## Ru at the interface of a Σ13 (510)[001] symmetric tilt bicrystal of fcc Cu, 1.02 solute atoms per nm²
DFT-PBEsol results
remark: the same calculation in r2SCAN missed its lab check
strongest-binding-site segregation energy, relative to the most stable site in bulk Cu (negative if bound): -0.18 eV